LiBC5, film with its surfaces parallel to the (010) planes, ~12 Å thick ({10-10} of the parent hexagonal lattice), outermost C replaced by Si / PBE / electron work function: 3.83 eV
NiAs-type titanium(II) sulfide(10-10) slab, d_slab = 11.1 Å / PBEsol / electron work function: 4.01 eV
TiCrC2(11-20) slab (R-3m, No. 166), d_slab = 7.3 Å / PBE (remark: doubtful) / electron work function: 4.26 eV
CdIn(110) slab (P4/nmm, No. 129), d_slab = 4.5 Å / PBEsol / electron work function: 4.21 eV
B2 TiCo(110) slab, d_slab = 10.5 Å / PBE / electron work function: 4.09 eV
In2Al5(11-20) slab (R-3m, No. 166), d_slab = 6.2 Å / PBE / electron work function: 4.10 eV
PtPdGeSi(010) slab (P2_1/m, No. 11), d_slab = 7.2 Å / PBEsol / electron work function: 4.77 eV
ordered PtGe0.5Si0.5(010) slab (Pmc2_1, No. 26), d_slab = 12.2 Å / PBE / electron work function: 4.62 eV
Mn2CoNi(110) slab (P4/mmm, No. 123), d_slab = 4.0 Å / PBEsol / electron work function: 4.72 eV
germanium monoselenide, substitutional bromine impurity at the selenium site in a sheet, 1-in-18 replacement / PBE / electron work function: 3.36 eV
GeSi4C (P3m1), (11-20) surface, 7.3 Å film / PBEsol / electron work function: 4.86 eV
Ni3Al4(001) slab (C2/m, No. 12), d_slab = 9.1 Å / vdW-DF-cx / electron work function: 4.21 eV